crystal	space group	theory	resistivity–mean free path product along the worst axis [×10⁻¹⁶ Ω m²]
monoclinic Ag₃AuZn₂	No. 12	DFT (r2SCAN)	13.5